Computed values

GeMn4S8, (001) thin film, ≈14-Å-thick layer with the outermost S substituted by Te, indices in the ordered crystal's lattice basis | optB88-vdW (remark: doubtful) | electronic density of states near the Fermi level (within about 0.2 eV): 0.515 states/eV per atom | spin polarization ratio near the Fermi energy: 19.96 % | max. atomic spin moment ms: 1.583 μ_B